DFT results

unsupported 6-cation-layer (010) slab cleaved from ferroelectric o-HfO2 (Pca21), c as polar axis, both surfaces N-substituted, each with 1 × 2 N replacing 1 × 3 O per 26 Å² | HSE06 on r²SCAN+rVV10 geometries (remark: not checked against measurements; the k-mesh can miss a band edge) | electron affinity (from the bulk band edge, mean of both faces) 2.11 eV
a free-standing (100) film of 6 cation layers cut from polar orthorhombic (Pca21) ZrO2, polar axis c, with 2 × (O replaced by NH) on each face per 26 Å² cell | r²SCAN+rVV10 (remark: not checked against measurements; sensitive to the arrangement of H; the k-mesh can miss a band edge) | electron affinity (from the bulk band edge, mean of both faces) 1.54 eV
a free-standing (100) film of 8 cation layers cut from tetragonal (P42/nmc) Hf0.5Zr0.5O2, indexed on a 3.6 × 3.6 × 5.2 Å cell, Hf and Zr in alternate planes, with 3 H2O taken up on each face per 37 Å² cell | one-shot HSE06 on r²SCAN+rVV10 orbitals and geometries (remark: not checked against measurements; it may have no barrier to the lower form; some molecules are loosely bound and turn easily; sensitive to the arrangement of H; only metastable; the k-mesh can miss a band edge) | electron affinity (from the bulk band edge, mean of both faces) 1.33 eV